Simulation summary

formula  symmetry  case  theory  remark  surface energy per unit area [J/m^2]
Rb$_2$CuAuCl$_6$(1 0 0)  I4/mmm  3.5 Å film  r2SCAN+D3(BJ)  -  0.26
In3Ga2As4Sb  R3m  (11-20) surface, 8.5 Å film  LDA  doubtful: it includes the strain energy of another functional's geometry  0.56
Ni2Cu2Al3  R3m  (11-20) surface, 4.0 Å film  EAM (force field)  -  1.51
RuBiSb(0 1 0)  P2$_1$/c  10.2 Å film  r2SCAN+rVV10  doubtful: it includes the strain energy of another functional's geometry  1.26
Au$_2$CuSn$_3$(1 0 0)  C2/m  13.0 Å film  r2SCAN  -  0.84
Ti$_2$Pt$_3$Zn(1 0 0)  C2/m  8.2 Å film  HSE06  doubtful: it includes the strain energy of another functional's geometry  1.92
Ta$_3$W$_2$Mo$_3$(1 0 0)  Immm  6.4 Å film  r2SCAN  doubtful: the cells may differ in a second way, such as a distortion that only some of them made, so their differences needn't come from the stated change  3.82
MgPd$_5$Ag$_4$(1 1 0)  P4/mmm  4.5 Å film  PBEsol  -  1.34